DFT results

| Compound | Space group | System | Method | Remark | Result |
|---|---|---|---|---|---|
| one Fe atom on free-standing pristine monolayer 1T-ZrS2 | - | - | HSE06+rVV10 on r²SCAN+rVV10 geometries | not checked against measurements | out-of-plane migration barrier through the layer from the landing site 2.73 eV |
| amorphous SiCN:H with a hydrogen content of 21 at.% (simulation cell Si46N32C26H28) | - | one Kr atom, in the ring of 6 Si, 3 C and 3 N atoms forming one cell's bottleneck, centered 1.18 Å from the closest atom of the undeformed glass, with a closest contact of 2.02 Å between Kr and H | rev-vdW-DF2 on r²SCAN+rVV10 geometries | not checked against measurements; the glass is a bond-switching model | gas permeation barrier, taken as the maximum insertion energy along the easiest path through the glass with respect to the free gas 5.77 eV; ETS − E_min for diffusion (TS: highest point of the easiest path through the glass, min: lowest-energy site) 6.05 eV |
| gas-phase reaction Ni(PMe3)3 → Ni(PMe3)2 + PMe3 | - | - | a collision-limit estimate on PBE0-D3(BJ) | not checked against measurements | maximum possible log10 k∞ at 200 °C, k∞ in s⁻¹ 2.1; maximum possible log10 k∞ at 300 °C, k∞ in s⁻¹ 4.9; maximum possible log10 k∞ at 400 °C, k∞ in s⁻¹ 6.9 |
| α-MoO3 | Pnma | interstitial K | r²SCAN+rVV10 | a lower state may be missing | number of unpaired spins in charge state +1 0.0; number of unpaired spins in charge state 0 1 |
| neutral complex [WOCl(OH)2(H2O)2] in water | - | distorted octahedron, spin multiplicity 2 | ωB97M-V/SMD//B3LYP-D4 with no outer waters | - | spin population at the W center 0.96 |
| anti-aligned HfSe2 bilayer with a lateral offset midway between those of AbC AcB and AbC BaC stacking | - | under +4% biaxial strain, stacking listed bottom to top, anions in uppercase | rev-vdW-DF2 | not checked against measurements; sensitive to the choice of valence shells | energy difference relative to the AbC AcB stacking configuration 14.09 meV per unit cell; interlayer distance between facing atomic planes 3.213 angstrom |
| layer of atomic O on the Cu(111) surface | - | 15.8 O atoms per nm² | rev-vdW-DF2 | this method missed its lab check on pure metals; magnetic, but relaxed without spin; metastable, as a structure with a displaced host atom lies over 1 eV lower | mean adsorption energy per O atom (O taken from gaseous H2O minus H2, negative if exothermic) 2.22 eV |
| amorphous InGaZnO4 | - | Ga atom (bonded to 6 O; 3.90 Å from the defect) at an O vacancy holding one H (charge -1; as H on metal; the missing O was bonded to 1 In, 1 Ga and 1 Zn; nearest metals In at 1.5 Å, Ga at 1.6 Å, Ga at 2.6 Å, Ga at 3.5 Å and Ga at 3.6 Å) | HSE06 on r²SCAN geometries | such values missed their lab check; a learned potential made the glass; the structure isn't a minimum in HSE06; metals trap two of the electrons, and in HSE06 such forms are almost never as stable as charge +1 | ⁷¹Ga quadrupole coupling C_Q (eQV_zz/h) 12.1 MHz |
| amorphous SiO2 film surface with an areal OH density of 4.1/nm² | - | BCl3 adsorbed, supercell area of 1.45 nm² | r²SCAN+rVV10 | not checked against measurements; one patch of a glass that a learned potential made; the slab has a lower form | molecular E_ads, negative for exothermic adsorption -0.84 eV |
| gas-phase ion-pair formation e⁻ + GaMe2(OSiMe3) → GaMe(OSiMe3)⁺ + CH3⁻ + e⁻ | - | - | PBE0-D3(BJ)//ωB97X-D3(BJ) | not checked against measurements | minimum energy thermochemically required for the reaction at 0 K 9.45 eV |
| reaction SiHFClI(g) + e⁻ → SiHClI⁺(g) + F(g) + 2e⁻ | - | - | CCSD(T)//ωB97X-D3(BJ) | not checked against measurements | minimum energy thermochemically required for the reaction at 0 K 14.05 eV |
| boron nitride (BN) | F-43m | Cl_N defect, in the q = +2 charge state | r²SCAN + T-matrix | not checked against measurements; the defect's scattering is probably a little low; a weak resonance can come from the cell's size | phonon frequency at the scattering resonance 11 THz |
| polar orthorhombic (Pca21) ZrO2 with Sr on 3.12% of the cation sites and compensating vacancies on 1.56% of the O sites | - | (001) film at +1% biaxial strain, one quasi-random Zr31SrO63 cell, uniform polarization reversal with oxygen crossing the cation planes, through Pbcm | GGA-PBEsol | not checked against measurements | ferroelectric switching barrier 136.3 meV per formula unit; ΔE between final and initial polarization states, E_final − E_initial, with dopants kept on their original sites -0.1 meV per formula unit; spontaneous polarization Ps (half the switched charge along c) 65.8 μC/cm² |
| W substituting for Si at the coincidence interface of Si-terminated CoSi2(111) with β-Si3N4(0001) | - | one solute atom per 0.49 nm², matched at 4:1 surface cells, rotated by 0°, Si3N4 strained by -1.2% and -1.2% | r2SCAN meta-GGA | not checked against measurements; an idealized interface, with no sites tried inside the Si3N4; the fracture surfaces are metastable | ΔEFS of a substitutional solute, bulk CoSi2 site to CoSi2 fracture surface (negative if bound) -0.41 eV |
| amorphous oxide of In and Zn in the atomic ratio 5:1 | - | O atom (bonded to 4 In at 2.18 to 2.50 Å), pristine, quenched model 2 | r²SCAN with semicore states | such values missed their lab check; a learned potential made the glass | ¹⁷O quadrupole coupling constant (C_Q) 4.41 MHz |
| bare Si(100), with buckled dimers (p(2×2)) | - | intact adsorbed aniline, coverage 0.85 per nm² | r²SCAN on r²SCAN+rVV10 geometries | - | ΔE_vac (adsorbate-covered minus adsorbate-free surface) -1.15 eV |